DFT results

Within DFT (PBEsol), K2NaI3 (space group Immm) is found to have a formation energy from the elements of -1.56 eV per atom. Within HSE06 hybrid DFT, the (100) surface of Ti3Pd7 (space group C2/m) (13.7 Å film) is found to have a DOS within ~0.2 eV of EF of 0.375 states/eV per atom. The (001) surface of Gd2ZrO5 (gadolinium zirconium oxide) (space group Cmcm) (5.4 Å slab) was studied in r2SCAN+SOC, where its electron affinity χ equals 1.27 eV. Within HSE06 hybrid DFT, the (100) surface of SrRh2Zn2 (space group I4/mmm) (4.3 Å film) is found to have a DOS within ~0.2 eV of EF of 0.475 states/eV per atom. The Na_Zr defect in Zr-Ta-Nb compound ZrTa3Nb4 (space group P4/mmm) (substituted fraction x = 1/4) was studied in DFT (PBEsol) (remark: doubtful), where its substitution energy equals 2.82 eV. Within r2SCAN meta-GGA, V2WSi6 (vanadium tungsten silicide) (space group C222) is found to have a lattice parameter a of 4.580 Å, a unit-cell parameter b of 7.906 Å, a cell length c of 6.368 Å, a density ρ of 6.542 g/cm^3, a ⟨dNN⟩ of 2.475 Å and an average distance d_avg from Si to the 10 nearest atoms of 2.582 Å. Within rev-vdW-DF2, Al4 As1 N2 P1 (space group P3m1) is found to have a DOS within ~0.4 eV of EF of 0.049 states/eV per atom. Within r2SCAN+rVV10, the In_W defect in TiW2NbSe8 (titanium tungsten niobium selenide) (space group P-6m2) (25% In substitution) is found to have a lattice parameter a of 3.420 Å, a cell length c of 26.09 Å, an average of the 6 shortest interatomic distances from the doping site of 2.704 Å and a relative change in volume per atom of 2.781 %. The (101) surface of Ti5AlPb2 (space group I4/mcm) (11.6 Å film) was studied in r2SCAN+SOC, where its workfunction equals 3.85 eV. Al2 In3 N2 P3(010) (space group Imm2) (7.7 Å slab) was studied in DFT (PBEsol), where its electron affinity χ equals 4.43 eV. the La-Rh-Sn compound La6RhSn2 (space group P-62m) was studied in DFT (PBEsol) (remark: without LO-TO splitting), where its maximum zone-center phonon frequency (no LO-TO splitting) equals 132 cm⁻¹. Within HSE06 hybrid DFT, Sb substituting for Se in Y2CdSe4 (space group I41/amd) (1 in 16) is found to have a maximum local spin moment of 0.363 Bohr magnetons and a computed electronic gap between occupied and empty levels of 0.000 eV. Within DFT (PBEsol), Ba1 F1 S1(100) (space group C2/m) (11.7 Å slab) is found to have an electron affinity χ of 1.22 eV. The (110) surface of Hf4TiN5 (space group I4/m) (5.0 Å film) was studied in HSE06 hybrid DFT (remark: doubtful: it includes the strain energy of another functional's geometry), where its surface formation energy equals 2.30 J/m². Within HSE06 hybrid DFT, V2GaC (vanadium gallium carbide) (space group P63/mmc) is found to have a DOS within ~0.4 eV of EF of 0.401 states/eV per atom. Within DFT-LDA, the (110) surface of Ta-Fe compound TaFe (space group Pm-3m) (10.7 Å slab) is found to have a workfunction of 4.68 eV.